Simulation summary

PBEsol on HSE06 geometries run on 2H-AlN, Ge_Al-C_N, charge +1, spin 1/2, about Cs symmetry, nucleus: Al with 4 N at 1.88 to 1.93 Å, 4.81 Å from the atom with the most spin (remark: the isotropic part lacks core polarization) finished: isotropic ²⁷Al hyperfine coupling a = 2.50 MHz, axial ²⁷Al hyperfine coupling b (A∥ = a + 2b) = 1.55 MHz